First-principles data

a polycrystalline CsCl-type NiAl interconnect line with a 0.5 nm nonconducting liner, trench twice as deep as wide, 295 K, diffuse walls, grains as long as the conductor is wide by PBEsol + a Boltzmann-Landauer line model (remark: not checked against measurements; some of the line model's inputs missed their lab checks; the grain boundaries' resistance may not be converged; the grain boundaries' resistance may depend on the cell) → R/L at 8 nm trench width 2190 Ω/μm, R/L at 10 nm trench width 1130 Ω/μm, R/L at 15 nm trench width 358 Ω/μm, R/L at 20 nm trench width 164 Ω/μm, R/L at 50 nm trench width 16.5 Ω/μm
two-HF pathway for Si–Ge cleavage in the SiH₂(GeH₃)-GeH₃ model of SiGe in aqueous solution, 3 further explicit waters, etchant at 1 mol/L, its parts already together, direct path with no adduct by LC-ωPBE-D3(BJ)/SMD//B3LYP-D4 (remark: this method missed its lab check) → free energy of the pre-reaction complex with respect to the isolated reactants at 25 °C 27.7 kJ mol⁻¹, free energy of activation for Si–F bond formation with Si–Ge bond cleavage and 5 hydrogen transfers at 25 °C, measured from the isolated reactants 123.8 kJ mol⁻¹, ΔG of the product complex vs. separated reactants (25 °C) -23.3 kJ mol⁻¹